DFT results

## gas-phase protolysis MnCp2 + HBr → MnCpBr + CpH
ωB97X-D3(BJ) results
remark: a ground state's spin is unsure
Mn–C interatomic distance for the bond that reacts in the first reactant: 2.39 angstrom
Mayer bond order of the reacting Mn-C bond in the first reactant: 1.41
Hirshfeld stockholder charge of the first reactant's manganese atom: 0.37 e